Calculated properties

[HSE06 on r2SCAN geometries] low-density a-InGaZnO4 model with ρ = 5.53 g·cm⁻³, O atom (neighbours Zn at 1.95 Å (which has 4 O), Zn at 1.99 Å (5 O), In at 2.04 Å (5 O); 4.35 Å from the defect) at an O vacancy (charge +1; the missing O was bonded to 3 In and 1 Ga; nearest metals Ga at 2.2 Å, In at 2.3 Å, In at 2.4 Å, In at 2.8 Å and In at 3.0 Å) (remark: a learned potential made the glass; this form is never the stable one in HSE06): site-projected s spin magnetisation (PAW sphere) = 0.004 electrons, p-orbital spin population in the atom's PAW sphere = 0.078 electrons
[HSE06 on r2SCAN geometries] amorphous In-Ga-Zn-O (In:Ga:Zn = 1:3:6), O atom (neighbours Ga at 1.81 Å (which has 3 O), Ga at 2.07 Å (5 O), In at 2.16 Å (5 O), Zn at 2.34 Å (5 O); 3.1 Å from the defect) at an O vacancy (charge +1; the missing O was bonded to 2 Ga and 1 Zn; nearest metals Ga at 1.6 Å, Ga at 1.8 Å, Zn at 2.5 Å, Ga at 3.4 Å and Zn at 3.5 Å) (remark: a learned potential made the glass; this form is never the stable one in HSE06): site-projected s spin magnetisation (PAW sphere) = 0.002 electrons, p-orbital spin population in the atom's PAW sphere = 0.067 electrons
[LAK on r2SCAN geometries] amorphous Ga-Zn oxide (Ga:Zn = 1:2), O atom (neighbours Ga at 1.84 Å (which has 3 O), Zn at 1.92 Å (4 O), Zn at 2.16 Å (4 O); 3.21 Å from the defect) at an O vacancy (charge +1; the missing O was bonded to 1 Ga and 3 Zn; nearest metals Ga at 1.6 Å, Zn at 2.3 Å, Zn at 2.4 Å, Zn at 2.5 Å and Ga at 3.5 Å) (remark: a learned potential made the glass; this form is never the stable one in HSE06): site-projected s spin magnetisation (PAW sphere) = 0.005 electrons, p-orbital spin population in the atom's PAW sphere = 0.064 electrons
[HSE06 on r2SCAN geometries] amorphous In-Ga-Zn-O (In:Ga:Zn = 3:1:1), In atom (neighbours O at 2.14, 2.16, 2.18 and 2.22 Å; nearest metal Zn at 2.96 Å; 2.17 Å from the defect) at an O vacancy (charge +1; the missing O was bonded to 4 In; nearest metals In at 2.1 Å, In at 2.2 Å, In at 2.5 Å, In at 2.6 Å and In at 3.6 Å) (remark: a learned potential made the glass; the structure isn't a minimum in HSE06; this form is never the stable one in HSE06): site-projected s spin magnetisation (PAW sphere) = 0.058 electrons, p-orbital spin population in the atom's PAW sphere = 0.036 electrons, d-orbital spin population in the atom's PAW sphere = 0.009 electrons
[HSE06 on r2SCAN geometries] amorphous In-Ga-Zn oxide (In:Ga:Zn = 1:1:4), Zn atom (neighbours O at 1.94, 1.95 and 2.06 Å; nearest metal Zn at 2.71 Å; 1.71 Å from the defect) at an O vacancy (charge +1; the missing O was bonded to 1 In and 2 Zn; nearest metals Zn at 1.6 Å, Zn at 1.7 Å, Zn at 2.7 Å, In at 3.0 Å and In at 3.1 Å) (remark: a learned potential made the glass; it may ionize in a larger cell; this form is never the stable one in HSE06): site-projected s spin magnetisation (PAW sphere) = 0.056 electrons, p-orbital spin population in the atom's PAW sphere = 0.049 electrons, d-orbital spin population in the atom's PAW sphere = 0.013 electrons
[r2SCAN] amorphous In-Ga-Zn-O (In:Ga:Zn = 2:1:1), O atom (neighbours In at 2.17 Å (which has 5 O), In at 2.21 Å (5 O), In at 2.21 Å (5 O), In at 2.25 Å (6 O); 2.99 Å from the defect) at an O vacancy (charge +1; the missing O was bonded to 1 In, 1 Ga and 1 Zn; nearest metals Zn at 1.7 Å, Ga at 2.0 Å, In at 2.2 Å, Ga at 2.8 Å and Zn at 3.5 Å) (remark: a learned potential made the glass; it may ionize in a larger cell; this form is never the stable one in HSE06): site-projected s spin magnetisation (PAW sphere) = 0.004 electrons, p-orbital spin population in the atom's PAW sphere = 0.040 electrons
[r2SCAN] amorphous Ga-Zn oxide (Ga:Zn = 5:1), Zn atom (neighbours O at 1.86, 1.98, 2.03 and 2.08 Å; nearest metal Ga at 2.67 Å; 4.87 Å from the defect) at an O vacancy holding one H (charge 0; as H on metal; the missing O was bonded to 3 Ga; nearest metals Ga at 1.6 Å, Ga at 1.8 Å, Ga at 2.0 Å, Ga at 3.5 Å and Ga at 3.5 Å) (remark: a learned potential made the glass; the structure isn't a minimum in HSE06; this form is never the stable one in HSE06): site-projected s spin magnetisation (PAW sphere) = 0.003 electrons, p-orbital spin population in the atom's PAW sphere = 0.003 electrons, d-orbital spin population in the atom's PAW sphere = 0.002 electrons
[HSE06 on r2SCAN geometries] Ga-Zn-O in the amorphous phase (Ga:Zn at. ratio 1:1), O atom (neighbours Ga at 1.85 Å (which has 4 O), Ga at 1.87 Å (3 O), Ga at 2.00 Å (5 O); 2.74 Å from the defect) at an O vacancy (charge +1; the missing O was bonded to 3 Ga; nearest metals Ga at 1.6 Å, Ga at 1.9 Å, Ga at 2.7 Å, Zn at 3.2 Å and Zn at 3.2 Å) (remark: a learned potential made the glass; this form is never the stable one in HSE06): site-projected s spin magnetisation (PAW sphere) = 0.007 electrons, p-orbital spin population in the atom's PAW sphere = 0.081 electrons
[LAK on r2SCAN geometries] amorphous In-Ga-Zn-O (In:Ga:Zn = 1:3:2), In atom (neighbours O at 2.08, 2.08, 2.14, 2.31 and 2.31 Å; nearest metal Zn at 3.17 Å; 4.2 Å from the defect) at an O vacancy (charge +1; the missing O was bonded to 2 In and 2 Zn; nearest metals In at 1.9 Å, In at 2.3 Å, Zn at 2.3 Å, Zn at 2.4 Å and Zn at 3.4 Å) (remark: a learned potential made the glass; this form is never the stable one in HSE06): site-projected s spin magnetisation (PAW sphere) = 0.013 electrons, p-orbital spin population in the atom's PAW sphere = 0.005 electrons, d-orbital spin population in the atom's PAW sphere = 0.000 electrons
[HSE06 on r2SCAN geometries] amorphous In-Ga-Zn-O (In:Ga:Zn = 5:1:6), Zn atom (neighbours O at 1.94, 1.94, 2.02 and 2.04 Å; nearest metal Zn at 3.04 Å; 4.36 Å from the defect) at interstitial H (charge 0; as H on metal; nearest metals Zn at 1.7 Å, In at 2.5 Å, Zn at 3.1 Å, In at 3.1 Å and In at 3.3 Å) (remark: a learned potential made the glass; the structure isn't a minimum in HSE06; this form is never the stable one in HSE06): site-projected s spin magnetisation (PAW sphere) = 0.000 electrons, p-orbital spin population in the atom's PAW sphere = 0.002 electrons, d-orbital spin population in the atom's PAW sphere = 0.003 electrons
[HSE06 on r2SCAN geometries] amorphous In-Ga-Zn-O (In:Ga:Zn = 1:1:2), Zn atom (neighbours O at 1.94, 1.97, 1.98 and 2.07 Å; nearest metal Zn at 2.77 Å; 4.98 Å from the defect) at an O vacancy (charge +1; the missing O was bonded to 1 Ga and 2 Zn; nearest metals Ga at 1.9 Å, Zn at 2.1 Å, Zn at 2.5 Å, Zn at 3.2 Å and Ga at 3.3 Å) (remark: a learned potential made the glass; this form is never the stable one in HSE06): site-projected s spin magnetisation (PAW sphere) = 0.002 electrons, p-orbital spin population in the atom's PAW sphere = 0.002 electrons, d-orbital spin population in the atom's PAW sphere = 0.002 electrons
[HSE06 on r2SCAN geometries] amorphous In-Ga-Zn-O (In:Ga:Zn = 3:2:1), In atom (neighbours O at 2.14, 2.15, 2.15, 2.19, 2.25 and 2.27 Å; nearest metal Zn at 2.97 Å; 2.95 Å from the defect) at interstitial H (charge 0; as H on metal; nearest metals Zn at 1.7 Å, Ga at 2.5 Å, In at 2.8 Å, Ga at 2.9 Å and In at 2.9 Å) (remark: a learned potential made the glass; this form is never the stable one in HSE06): site-projected s spin magnetisation (PAW sphere) = -0.002 electrons, p-orbital spin population in the atom's PAW sphere = -0.002 electrons, d-orbital spin population in the atom's PAW sphere = -0.001 electrons